Formula, Symmetry, Theory, Remark, Result, measured
Mg₃CdO₄, Cmmm, r2SCAN meta-GGA, -, electron mass (along a) 0.31 m_e; electron mass (along b) 0.32 m_e; electron mass (along c) 0.33 m_e, -
Nb₂IrGa₃, P6₃/mmc, r2SCAN meta-GGA, "metallic, and in good metals electrons carry most of the heat", bulk over shear modulus 2.11; longitudinal sound speed 5.46 km/s; transverse sound speed 2.94 km/s; mean sound speed 3.28 km/s; Debye temperature 393 K; minimum lattice thermal conductivity 1.0 W/(m K), -
Ti6C3ON2, C2/m, r2SCAN meta-GGA, -, colour CIELAB (L*) 62; colour CIELAB (a*) 7; colour CIELAB (b*) -2; colour CIELAB (C*) 7, -
CuRh3O6, R3, r2SCAN meta-GGA, -, volume 10 Å³ per atom, -
TlBiZnCl₆, P-31c, r2SCAN+rVV10, -, field gradient Vzz (Tl) -2.32 ×10²¹ V/m²; field gradient's asymmetry (Tl) 0.00; field gradient Vzz (Bi) 3.32 ×10²¹ V/m²; field gradient's asymmetry (Bi) 0.00; quadrupole coupling size (Bi) 33.9 MHz; highest NQR line (Bi) 5.65 MHz, -
La3Ni2Zn9, Immm, r2SCAN meta-GGA, -, "electrons per atom (filled shells, Zn 3d) 9.9; band centre from the Fermi level (filled shells, Zn 3d) -7.41 eV", -
Mg₄Ir₇P₆, Im-3m, r2SCAN meta-GGA, -, interband ε2 (3 eV) 12; interband ε2 (5 eV) 8.3, -
CsAlP₂Se₂S₅, C2, r2SCAN+rVV10 shifted to the HSE06 gap, -, refractive index at 589 nm (along c) 2.28; refractive index at 589 nm (along b) 2.36; refractive index at 589 nm (perpendicular to the bc plane) 2.50, -
Ca₂AgGa₃, Fmmm, r2SCAN meta-GGA, -, width of hyperbolic range 0.00 eV; mean interband ε2 from 800 to 2500 nm 25, -
LaCuZnGa2, I-4m2, r2SCAN meta-GGA, -, shear modulus 49.1 GPa; Young's modulus 124 GPa; Poisson ratio 0.26; density 7.15 g/cm³; hydrostatic bulk modulus 86.5 GPa; universal anisotropy index 0.20, -
Pt₈Zn₂As, P4/mmm, r2SCAN meta-GGA, -, states at the Fermi level per eV per atom of its element (Pt 5d) 0.85; states at the Fermi level per eV per atom of its element (Zn 3d) 0.014; states at the Fermi level per eV per atom of its element (As 4s) 0.028; states at the Fermi level per eV per atom of its element (As 4p) 0.27, -
MgSbS2Br, C2/m, r2SCAN+rVV10, -, hole density of states mass 2.8 m_e; effective density of valence states at 300 K 1.2e+20 per cm³; distance to the next valence band 0.07 eV, -
La₃AgGa₂, P4/mmm, r2SCAN meta-GGA, -, width of hyperbolic range 0.00 eV; mean interband ε2 from 800 to 2500 nm 38, -
Nd6N3S4Cl, Pnma, HSE06 hybrid DFT, 4f levels left out, calculated band gap 2.0 eV, -
Ba₆AuGa₂N, P2₁/c, r2SCAN meta-GGA, -, field gradient Vzz (Ga) -1.90 ×10²¹ V/m²; field gradient's asymmetry (Ga) 0.83; quadrupole coupling size (Ga) 7.85 MHz; highest NQR line (Ga) 4.36 MHz; field gradient Vzz (N) -0.63 ×10²¹ V/m²; field gradient's asymmetry (N) 0.67, -
Ca6CuIn3, P21/m, r2SCAN meta-GGA, -, plasma frequency 1.59 eV; rms Fermi velocity 2.73 ×10⁵ m/s; resistivity times mean free path 56.9 ×10⁻¹⁶ Ω m²; lowest plasma frequency 1.15 eV; highest plasma frequency 2.18 eV; resistivity times mean free path along best axis 32.3 ×10⁻¹⁶ Ω m², -
KScGeSe₃, P2₁/m, r2SCAN+rVV10, -, electron density of states mass 0.90 m_e; effective density of conduction states at 300 K 2.1e+19 per cm³; distance to the next conduction band 0.15 eV; hole mass 1.0 m_e; hole density of states mass 2.6 m_e; effective density of valence states at 300 K 1e+20 per cm³, -
GaAsO₄, Cmcm, r2SCAN meta-GGA, -, formation energy -1.6 eV per atom, GaAsO4 (P3121): formation enthalpy = -240.6 kcal/mol (298 K)
KLiMoO₄·H₂O, Pbca, r2SCAN shifted to the HSE06 gap, -, refractive index at 589 nm (along a) 1.76; refractive index at 589 nm (along b) 1.79; refractive index at 589 nm (along c) 1.75, -
IrZnIn, Pmmm, r2SCAN meta-GGA, -, states at Fermi level with spin-orbit coupling 0.29 per eV per atom, -
V₄W₃, I4/mmm, r2SCAN meta-GGA, -, shear modulus 46.4 GPa; Young's modulus 131 GPa; Poisson ratio 0.41; density 12.5 g/cm³; hydrostatic bulk modulus 243 GPa; universal anisotropy index 3.0, -
Li₄GaTaO₆, C2, r2SCAN meta-GGA, -, formation energy -2.5 eV per atom, -
RbK₂AlAs₂, Ibam, r2SCAN+rVV10, -, distance to the next valence band 0.32 eV, -
Am₂PoO₂, I4/mmm, r2SCAN meta-GGA, -, magnetisation 1.30 T; spin polarisation at Fermi level 100 %, -
Tl₃YSb₂S₆, C2/m, r2SCAN+rVV10, -, calculated least direct gap 1.09 eV; calculated band gap with spin-orbit coupling 0.89 eV, -
CoMo₂Sb₂O₁₀, C2/c, r2SCAN+U, -, elastic constant (C46) 5.6 GPa, -
dioptase (CuSiO₃·H₂O), -, r2SCAN+U, -, "electrons per atom (filled shells, O 2p) 5.1; band centre from the valence band top (filled shells, O 2p) -3.30 eV", -
Ca₂Pt₃CuGa₄, P-4m2, r2SCAN meta-GGA, -, interband ε2 (0.5 eV) 103; interband ε2 (0.75 eV) 66; interband ε2 (1 eV) 43; interband ε2 (1.25 eV) 29; interband ε2 (1.5 eV) 21; interband ε2 (2 eV) 12, -
HfMoSn, I4mm, r2SCAN meta-GGA, -, nearest neighbours (Hf–Mo) 2.89 Å; nearest neighbours (Mo–Sn) 2.92 Å, -
C6H22N4OS3Sn, P-1, r2SCAN+rVV10, -, "electrons per atom (filled shells, N 2p) 3.8; band centre from the valence band top (filled shells, N 2p) -6.30 eV; electrons per atom (filled shells, H 1s) 0.6; band centre from the valence band top (filled shells, H 1s) -6.19 eV; electrons per atom (filled shells, Sn 5s) 1.2; band centre from the valence band top (filled shells, Sn 5s) -7.74 eV", -
La₅Rh₂Ag, I4/mcm, r2SCAN meta-GGA, -, field gradient Vzz (Rh) 2.91 ×10²¹ V/m²; field gradient's asymmetry (Rh) 0.94; field gradient Vzz (Ag) -5.14 ×10²¹ V/m²; field gradient's asymmetry (Ag) 0.00, -
C₁₉H₁₅NO₄, P-1, r2SCAN+rVV10, -, calculated band gap 2.9 eV, -